DFT results

Task: estimate the r2SCAN result for the Y-Co-Ga compound Y2CoGa8 (P4/mmm, no. 123) (+2% uniaxial strain along [001], other dimensions held).
Answer: N(E) within ~0.4 eV of E_F 0.330 states/eV per atom, strain energy 3.581 meV per atom and stress along the uniaxial loading direction (positive for tension) 3.207 GPa

Task: estimate the PBEsol result for AlB3N3P (Cm, no. 8) (+1% biaxial strain in the (001) plane).
Answer: computed electronic band gap 0.7 eV

Task: estimate the MACE-MPA-0 (machine-learned potential) result for Hf2V3N5 (hafnium vanadium nitride) (R-3m, no. 166).
Answer: elastic stiffness c44 138.3 GPa, Hill-averaged Poisson ratio 0.296, polycrystalline longitudinal sound velocity 6.515 km s⁻¹, transverse sound velocity v_t of the polycrystalline aggregate 3.506 km s⁻¹ and Debye temperature from elastic constants 542.3 K

Task: estimate the HSE06 result for Li2CuSb (lithium copper antimonide) (F-43m, no. 216) (+2% biaxial strain in the (001) plane).
Answer: computed E_g (direct) 1.919 eV

Task: estimate the LDA result for Cu2S (copper sulfide) (P4_32_12, no. 96) (-0.5% uniaxial strain along [110]).
Answer: effective mass of electrons 0.25 m0

Q: What does PBE give for FeCo2Ni (Cmmm) (-1.5% biaxial strain in the (001) plane, other dimensions held)?
A: The mean nearest-neighbor separation is 2.460 Å, the distance from iron to the closest atom in its first coordination shell is 2.460 Å and the longest Fe–X distance (X = first-shell neighbor) is 2.488 Å.

Q: What does vdW-DF2 give for the Au-In compound AuIn4 (Ccce, no. 68) (-1% biaxial strain in the (010) plane)?
A: The N(E) within ~0.2 eV of E_F is 0.498 states/eV per atom and the half-trace of the in-plane stress tensor (compression negative) is -0.386 GPa.

Task: estimate the PET-MAD-S 1.6 (machine-learned potential) result for ordered PtGe0.375Si0.625 (Pm, no. 6) (+1% biaxial strain in the (001) plane, other dimensions held).
Answer: strain energy 3.424 meV per atom and half-trace of the in-plane stress tensor (compression negative) 3.327 GPa

Q: What does LDA give for Ba2TiSnO6 (barium titanium tin oxide) (P4/mmm, no. 123) (-3% biaxial strain in the (110) plane)?
A: The atomic volume is 13 Å3/atom.

Q: What does r2SCAN give for ordered AlAs0.5Sb0.5 (P3m1, no. 156)?
A: The orientationally averaged effective hole mass (harmonic average) is 0.252 m0.

Task: estimate the PET-OMat-S (machine-learned potential) result for Rb3GaP2 (rubidium gallium phosphide) (C2/c, no. 15).
Answer: bulk modulus B_0 12 GPa

Task: estimate the GLLB-SC result for Cs2SnICl5 (I4mm) (+3% biaxial strain in the (100) plane).
Answer: orientationally averaged effective hole mass (harmonic average) 1.538 m0